DFT results

At the PBEsol on HSE06 geometries level, a Mn–Zn defect pair (Mn_Ga–Zn_Ga) in gallium nitride (GaN) (charge -1, spin 2, about Cs symmetry, nucleus: Ga with 4 N at 1.92 to 1.95 Å, 3.2 Å from the atom with the most spin, mean of 2 alike) shows a nuclear quadrupole coupling constant (NQCC) of gallium-69 of -3.86 MHz and a net unpaired spin inside the atomic Voronoi polyhedron of 0.015 electrons.

According to DD-PBE0 on HSE06 geometries, F on O's site next to Li on Ga's site in beta-Ga2O3 [C2/m] (charge +1, spin 1, on the Ga site with 4 O at a mean 1.84 Å and the O site with 3 Ga at a mean 1.91 Å, about Cs symmetry, nucleus: Ga with 4 O at 1.83 to 1.86 Å, 3.31 Å from the atom with the most spin, mean of 2 alike) has a nuclear quadrupole coupling constant (NQCC) of gallium-69 of 17.4 MHz and a net unpaired spin inside the atomic Voronoi polyhedron of -0.002 electrons.